Simulation summary

formula; space group; system; measured; theory; remark; result
Li3SeO4F; P-43m; -; -; DFT-PBEsol; doubtful; harmonic average of the effective mass of holes over crystal directions 2.679 m₀
pyroxene-type BiGaO3; -; ε_biax = +0.75% in the (010) plane; -; B1WC; -; theoretical band gap 3.03 eV
aluminum tetraoxycarbide (Al4CO4); #36; +1% biaxial (001) strain at constant perpendicular cell length; -; DFT-PBEsol; -; "strain-induced change in total energy 2.429 meV per atom; mean in-plane stress σ_∥ (positive = tensile) 3.064 GPa"
YCuIn; P-62m; -; -; r²SCAN+D3(BJ); -; near-Fermi-level density of states (DOS, window half-width ≈ 0.4 eV) 0.463 states/eV per atom
InAl2As2Sb; #156; -; -; DFT-r2SCAN; -; E_f -0.42 eV per atom
AlGa2P2Sb; #8; ε_biax = +1% in the (100) plane; -; LAK; -; theoretical band gap 1.32 eV
Ba2Ag2S2Se; #12; ε_biax = +1.5% in the (001) plane; -; DFT-r2SCAN; -; volume 29.1 A^3/atom
Co2SnGe2; #164; -; -; SevenNet-l3i5 (machine-learned potential); -; lowest q = 0 optical phonon frequency ν_opt (minus sign if imaginary) -48.61 cm⁻¹
La2Cu2Zn; Immm; -; -; PET-OMat-S (machine-learned potential); -; bulk modulus B_0 58 GPa
Sc2InN3; P21/m; -; -; DFT-HSE06; -; theoretical band gap 2.33 eV
CdAu2Sn; #225; -; -; PET-OMat-S (machine-learned potential); -; lowest q = 0 optical phonon frequency ν_opt (minus sign if imaginary) 54.13 cm⁻¹
1T-hafnium diselenide; -; under uniaxial strain of -0.8% in the [1-100] direction; "unstrained HfSe2 (P-3m1): density = 7.46 g/cm³; unstrained HfSe2 (octahedral coordination, P-3m1): a = 3.748, c = 6.159 Å"; HSE06+D3; -; "lattice parameter a 3.716 Å; cell parameter along the c axis 6.341 Å; D_calc 7.332 g/cc; mean nearest-neighbor separation 2.653 Å; shortest center-to-vertex distance in the Se coordination polyhedron 2.653 Å; maximum first-shell bond length around selenium 2.660 Å"